DFT results

PtPdSi2 (Pmc21), +1% uniaxial strain along [001] by GGA-PBEsol → density of states N(E) averaged over approximately EF ± 0.2 eV 0.241 states/eV per atom, energy relative to the unstrained structure 0.820 meV per atom, uniaxial normal stress (compression negative) 1.906 GPa
V3Sb2 (R-3m, no. 166), biaxially strained by -2% in the (0001) plane by GGA-PBE → density of states N(E) averaged over approximately EF ± 0.2 eV 0.813 states/eV per atom, energy relative to the unstrained structure 13.44 meV per atom, mean biaxial stress (tension positive) -6.220 GPa
titanium(IV) selenide (TiSe2) (P4_2/nmc, no. 137) by GGA-PBE (remark: doubtful) → density of states N(E) averaged over approximately EF ± 0.2 eV 0.256 states/eV per atom
TaNb (P4/nmm, no. 129) by GGA-PBEsol → density of states N(E) averaged over approximately EF ± 0.2 eV 1.425 states/eV per atom
Ag2BiSb (P-6m2, no. 187) by GGA-PBEsol → density of states N(E) averaged over approximately EF ± 0.2 eV 0.408 states/eV per atom, mean Fermi speed 8.347 10⁵ m/s
Li3Ca3CdPb (R-3m, no. 166) by RPBE → density of states N(E) averaged over approximately EF ± 0.2 eV 0.752 states/eV per atom
Sr2TiNbO6 (P4/mmm, no. 123), biaxially strained by +1.6% in the (100) plane by r²SCAN → density of states N(E) averaged over approximately EF ± 0.2 eV 0.225 states/eV per atom, energy relative to the unstrained structure 6.521 meV per atom, mean biaxial stress (tension positive) 5.346 GPa
ThNi2Ge2 (I4/mmm, no. 139), biaxially strained by -0.75% in the (001) plane by r²SCAN → density of states N(E) averaged over approximately EF ± 0.2 eV 0.562 states/eV per atom, energy relative to the unstrained structure 1.340 meV per atom, mean biaxial stress (tension positive) -1.744 GPa
Pt2CoNi (I-4m2, no. 119), fixed Fe2CoNi cell by GGA-PBEsol (remark: doubtful) → density of states N(E) averaged over approximately EF ± 0.2 eV 1.404 states/eV per atom, maximum spin magnetic moment on a single atom 1.193 μB
SnSiSe4 (F-43m, no. 216) by GGA-PBEsol → density of states N(E) averaged over approximately EF ± 0.2 eV 1.841 states/eV per atom
YAg2P2 (I4/mmm, no. 139), fixed YNi2P2 cell by GGA-PBEsol → density of states N(E) averaged over approximately EF ± 0.2 eV 0.349 states/eV per atom
Sr5Cd4Al (P4/mmm, no. 123) by GGA-PBEsol → density of states N(E) averaged over approximately EF ± 0.2 eV 0.670 states/eV per atom, Hill-averaged shear modulus GH 16.41 GPa, aggregate Young's modulus Y (VRH) 42.59 GPa, elastic stiffness c11 44.88 GPa, elastic stiffness c12 33.38 GPa, elastic stiffness c13 28.19 GPa
Hf2ZrCN (R3m, no. 160), -1.5% (0001) biaxial strain, out-of-plane dimension fixed by GGA-PBEsol → density of states N(E) averaged over approximately EF ± 0.2 eV 0.680 states/eV per atom, energy relative to the unstrained structure 8.587 meV per atom, mean biaxial stress (tension positive) -6.647 GPa
Sc3GaC (Pm-3m) by PBE+rVV10L (remark: doubtful) → density of states N(E) averaged over approximately EF ± 0.2 eV 0.160 states/eV per atom
MoReSe4, isolated sheet, uniaxially strained in-plane by -0.8%, normal to a shortest lattice vector by DFT-LDA → density of states N(E) averaged over approximately EF ± 0.2 eV 0.482 states/eV per atom
ZrTiN2 (R-3m), +1.6% biaxial strain in the (0001) plane by LAK → density of states N(E) averaged over approximately EF ± 0.2 eV 0.389 states/eV per atom, energy relative to the unstrained structure 8.453 meV per atom, mean biaxial stress (tension positive) 7.142 GPa